First-principles data

| formula | symmetry | method | volume [Å³ per atom] |
|---|---|---|---|
| rhombohedral Bi2TeO6 | R-3 | r2SCAN+D3 | 15.0 |